First-principles data

When a (100)-oriented Hf$_3$N$_4$ surface (Pnma) is calculated with r²SCAN, the surface energy σ is 1.64 J m⁻². When a (01-12)-oriented Ba$_5$I$_2$O$_9$Ru$_2$ surface (R-3m) is calculated with r2SCAN+rVV10, the surface energy σ is 0.81 J m⁻². We ran r²SCAN on a (401)-oriented F$_2$O$_4$Zn$_5$ surface (Cm) (remark: may be polar) and found that its surface energy σ is 0.71 J m⁻². We ran r²SCAN on the (010) surface of PdIn14Ge6S28 (P-1) (remark: perhaps lowered by a distortion) and found that its surface energy σ is 0.29 J m⁻². When a (116)-oriented chalcopyrite CdP$_2$Sn surface (I-42d) is calculated with r²SCAN, the surface energy σ is 0.74 J m⁻². We ran r²SCAN on a (20-21)-oriented Al$_9$BaCo$_2$ surface (P6/mmm) (treated as non-magnetic) and found that its surface energy σ is 1.37 J m⁻². When a (110)-oriented CHfNSc surface (P4/nmm) is calculated with r²SCAN, the surface energy σ is 1.64 J m⁻². When the (110) surface of ZnIn2Se2S2 (F-43m) is calculated with r²SCAN, the surface energy σ is 0.47 J m⁻². We ran r²SCAN on the (11-20) surface of Ta4CN3 (P-6m2) and found that its surface energy σ is 2.88 J m⁻². We ran r²SCAN on a (0001)-oriented Be$_3$O$_4$Pb surface (P-62c) and found that its surface energy σ is 0.67 J m⁻². When a (10-11)-oriented WC-type BRu surface is calculated with r²SCAN, the surface energy σ is 3.00 J m⁻². When a (20-23)-oriented Ni$_2$SiTa surface (P6$_3$/mmc) (treated as non-magnetic) is calculated with GGA-PBEsol, the surface energy σ is 2.82 J m⁻².